{"compound": "Na4MgTe2BrCl", "space_group": "I4mm, no. 107", "method": "PBE", "remark": "doubtful: the cell and its end members may not have kept one structure", "formation energy referenced to the I4/mmm phases of Na4MgTe2Cl2 and Na4MgTe2Br2 [meV/atom]": -2.163}